Calculated properties

Compound & Space group & Functional & Formation energy per atom [eV per atom] \\
\hline
Ba-Pt-Al compound Ba$_2$PtAl$_2$ & R$\bar{3}$m & r2SCAN meta-GGA & -0.6 \\